Calculated properties

We ran rev-vdW-DF2 on Ge2Al2Te5 (space group P-3m1) ((0001) plane strained biaxially by -2.4%) and found that its unit-cell parameter a is 4.006 Å, its unit cell dimension c is 17.17 Å, its crystal density is 5.826 g/cm3, its average nearest-neighbour interatomic distance is 2.836 Å, its shortest bond length from Te to its first coordination sphere is 2.704 Å and its maximum first-shell Te–neighbour separation r_max is 2.969 Å.